First-principles data

Task: estimate the DFT-PBEsol result for Hf6N in P-31m.
Answer: bulk modulus K 132 GPa